crystal	symmetry	case	functional	remark	result
Cu3 Fe1 In2 S6	C2, monoclinic	-	r2SCAN	not the ground state	density of electronic states g(E) within roughly 0.4 eV on either side of the Fermi level 0.232 states/eV per atom; spin polarization around the Fermi energy -33.20 %; largest local magnetic moment (spin contribution) 3.569 Bohr magnetons
Cu2 Ge1 Te4 Zn1	I-42m, tetragonal	ε = +1.5% along [100], all other strain components zero	HISS	-	calculated bandgap energy 0.77 eV
La1 O2 Rb1	P63/mmc, hexagonal	same cell size and shape as KLaO2	HSE06	-	calculated direct band gap 5.021 eV
B3 Ga4 Sb7	R3m, rhombohedral	-	AM05	-	density of electronic states g(E) within roughly 0.4 eV on either side of the Fermi level 0.072 states/eV per atom
Gd1 O4 Sb1	P2/c, monoclinic	-	PBEsol	-	enthalpy of formation -2.40 eV atom⁻¹
Ca1 Ge1 K2 S4 Sn1	Cm, monoclinic	-	AM05	-	enthalpy of formation -1.15 eV atom⁻¹
Hg7 Mg1 S1 Se7	P3m1, trigonal	same cell size and shape as MgCd7SSe7	HSE06	-	calculated bandgap energy 0.16 eV
MoMnIrGe	Imm2	-	r2SCAN	doubtful	V/N 14.0 Å^3/atom
Hg2 Mg1 Se5 Zn2	I-4m2, tetragonal	-	LDA	-	V/N 25.0 Å^3/atom
Au1 Fe2 Pd3	P4/mmm, tetragonal	-	HSE06	-	V/N 15.1 Å^3/atom
Hf4GaPC2	P-6m2	-	HSE06	without LO-TO splitting	maximum zone-center phonon frequency (no LO-TO splitting) 560 cm⁻¹
In1 Lu1 Zn2	Fm-3m, cubic	-	r2SCAN	-	V/N 19.0 Å^3/atom